Task: estimate the DFT (PBEsol) result for Na2SnBi5 (I4/mmm).
Answer: near-Fermi-level density of states (DOS, window half-width ≈ 0.4 eV) 0.528 states/eV per atom

Q: What does DFT (PBE) give for Ga substituting for Al in HfNbAlC (P-3m1) (1 in 8)?
A: The near-Fermi-level density of states (DOS, window half-width ≈ 0.4 eV) is 0.347 states/eV per atom.

Task: estimate the r2SCAN+D3(BJ) result for the Sb_Se defect (site 1 of 3) in Pt2 Se6 Sn1 (P-3m1) (1 in 24).
Answer: near-Fermi-level density of states (DOS, window half-width ≈ 0.4 eV) 0.157 states/eV per atom

Task: estimate the DFT (LDA) result for a neutral Pt vacancy in PtHg2GaPb2 (R-3m) (24-atom cell).
Answer: near-Fermi-level density of states (DOS, window half-width ≈ 0.4 eV) 0.417 states/eV per atom

Task: estimate the DFT (PBEsol) result for the In_Al defect (site 4 of 5) in Al10 Mo1 W1 (P312) (1 in 40).
Answer: near-Fermi-level density of states (DOS, window half-width ≈ 0.4 eV) 0.200 states/eV per atom

Task: estimate the LAK result for a neutral Si vacancy (site 3 of 4) in Si7C (P-4m2) (32-atom cell).
Answer: near-Fermi-level density of states (DOS, window half-width ≈ 0.4 eV) 0.167 states/eV per atom

Task: estimate the DFT (r2SCAN) result for a neutral H interstitial in Li7Mg (P-6m2) (48-atom cell).
Answer: near-Fermi-level density of states (DOS, window half-width ≈ 0.4 eV) 0.400 states/eV per atom

Q: What does DFT (PBEsol) give for the neutral V_Cr defect in spinel iron chromium sulfide (Fd-3m) (28-atom cell)?
A: The near-Fermi-level density of states (DOS, window half-width ≈ 0.4 eV) is 0.538 states/eV per atom, the spin polarization near the Fermi level is 59.24 %, the M_tot per cell is 2.964 Bohr magnetons and the largest single-site spin moment (m_max) is 2.792 Bohr magnetons.

Task: estimate the DFT (PBE) result for the neutral Au_i defect in L12 PtAu3 (Pm-3m) (32-atom cell) (remark: doubtful).
Answer: near-Fermi-level density of states (DOS, window half-width ≈ 0.4 eV) 0.389 states/eV per atom

Task: estimate the r2SCAN+SOC result for a neutral W vacancy (site 2 of 2) in NbW2MoS8 (Pmm2) (24-atom cell).
Answer: near-Fermi-level density of states (DOS, window half-width ≈ 0.4 eV) 0.548 states/eV per atom

Q: What does DFT (PBEsol) give for the neutral V_N defect in Co6 In1 N2 Sc1 (P4/mmm) (40-atom cell)?
A: The near-Fermi-level density of states (DOS, window half-width ≈ 0.4 eV) is 0.799 states/eV per atom, the spin polarization near the Fermi level is -19.82 %, the M_tot per cell is 18.29 Bohr magnetons and the largest single-site spin moment (m_max) is 0.989 Bohr magnetons.

Q: What does DFT (PBE) give for face-centered cubic copper?
A: The near-Fermi-level density of states (DOS, window half-width ≈ 0.4 eV) is 0.327 states/eV per atom, the Drude plasma energy ħω_p averaged over directions is 8.881 eV and the ρ × λ (directional average) is 6.754 10⁻¹⁶ Ω m².
Experimentally, it has a plasma energy of 8.7 eV (Drude fit with constant interband permittivity).

Q: What does DFT (PBEsol) give for fluorite-type cobalt disilicide?
A: The near-Fermi-level density of states (DOS, window half-width ≈ 0.4 eV) is 0.356 states/eV per atom.

Task: estimate the DFT (PBE) result for a 2D sheet of Mn1 P1 Te3.
Answer: near-Fermi-level density of states (DOS, window half-width ≈ 0.4 eV) 0.470 states/eV per atom, spin polarization near the Fermi level 27.61 % and largest single-site spin moment (m_max) 3.948 Bohr magnetons

Q: What does DFT (LDA) give for the P_Se defect (site 2 of 3) in Mo1 S1 Se3 Ta1 (P3m1) (16.7% P)?
A: The near-Fermi-level density of states (DOS, window half-width ≈ 0.4 eV) is 0.418 states/eV per atom.

Q: What does PW91 give for the Br_Se defect in Ga2 In3 Se2 Te3 (C2/m) (25% Br)?
A: The near-Fermi-level density of states (DOS, window half-width ≈ 0.4 eV) is 0.436 states/eV per atom.

Task: estimate the DFT (PBEsol) result for the Ta_Re defect in cubic rhenium trioxide (1 in 8) (remark: doubtful: the k-mesh, or the interpolation on it, may be too coarse).
Answer: near-Fermi-level density of states (DOS, window half-width ≈ 0.4 eV) 0.222 states/eV per atom

Task: estimate the PBE+D3(BJ) result for Nb1 Se2 Te2 W1 (P3m1).
Answer: near-Fermi-level density of states (DOS, window half-width ≈ 0.4 eV) 0.470 states/eV per atom

Q: What does DFT (LDA) give for Heusler TiFe2Sn?
A: The near-Fermi-level density of states (DOS, window half-width ≈ 0.4 eV) is 0.454 states/eV per atom.

Q: What does DFT (PBE) give for a neutral N-on-C antisite (site 2 of 2) in Hf4C3N (R-3m) (32-atom cell)?
A: The near-Fermi-level density of states (DOS, window half-width ≈ 0.4 eV) is 0.182 states/eV per atom.

Task: estimate the rVV10 result for the neutral H_i defect in 6R-tantalum disulfide (24-atom cell).
Answer: near-Fermi-level density of states (DOS, window half-width ≈ 0.4 eV) 0.444 states/eV per atom

Task: estimate the DFT (r2SCAN) result for a neutral Rb vacancy (site 1 of 8) in Rb (P1) (24-atom cell).
Answer: near-Fermi-level density of states (DOS, window half-width ≈ 0.4 eV) 0.845 states/eV per atom

Task: estimate the DFT (PBEsol) result for L21 VFe2Al.
Answer: near-Fermi-level density of states (DOS, window half-width ≈ 0.4 eV) 0.320 states/eV per atom

Task: estimate the DFT (r2SCAN) result for Ge1 Pd1 Pt3 Si3 (Pm) (remark: doubtful: the average over energy may be far from the value at the Fermi level itself, and can even change the other way).
Answer: near-Fermi-level density of states (DOS, window half-width ≈ 0.4 eV) 0.248 states/eV per atom

Q: What does DFT (PBEsol) give for Nb3 Sb1 (P4_2/mmc) (under -1.6% of biaxial strain in the (001) plane) (remark: doubtful)?
A: The near-Fermi-level density of states (DOS, window half-width ≈ 0.4 eV) is 0.560 states/eV per atom.

Task: estimate the r2SCAN+SOC result for the neutral V_Si defect (site 2 of 4) in Si4 Ti1 Zr1 (Amm2) (30-atom cell).
Answer: near-Fermi-level density of states (DOS, window half-width ≈ 0.4 eV) 0.279 states/eV per atom

Task: estimate the DFT (PBE) result for Zr substituting for Ti in rock-salt TiN (Fm-3m) (25% Zr).
Answer: near-Fermi-level density of states (DOS, window half-width ≈ 0.4 eV) 0.420 states/eV per atom

Task: estimate the GFN1-xTB (tight binding) result for C1 Ge1 Si2 (R3m).
Answer: near-Fermi-level density of states (DOS, window half-width ≈ 0.4 eV) 0.106 states/eV per atom

Q: What does DFT (PBE) give for the S_C defect (next to 3 Nb and 3 Ti) in Al2 C2 Nb1 Ti3 (P3m1) (1 in 8)?
A: The near-Fermi-level density of states (DOS, window half-width ≈ 0.4 eV) is 0.405 states/eV per atom.

Task: estimate the DFT (PBEsol) result for the Au_Ag defect (site 3 of 5) in Ag5 Cu1 Sn2 (Pm) (20% Au).
Answer: near-Fermi-level density of states (DOS, window half-width ≈ 0.4 eV) 0.262 states/eV per atom

Q: What does DFT (PBE) give for Li3 Sr1 (Fm-3m)?
A: The near-Fermi-level density of states (DOS, window half-width ≈ 0.4 eV) is 0.753 states/eV per atom and the ρ × λ (directional average) is 12.99 10⁻¹⁶ Ω m².

Task: estimate the DFT (PBEsol) result for the Bi_Sn defect (next to 4 Ge) in Ge1 Si1 Sn2 (P3m1) (1 in 16).
Answer: near-Fermi-level density of states (DOS, window half-width ≈ 0.4 eV) 0.206 states/eV per atom